- CsRbTe (space group P4/nmm), +1.5% biaxial strain in the (001) plane: TASK computed band-gap energy 4.30 eV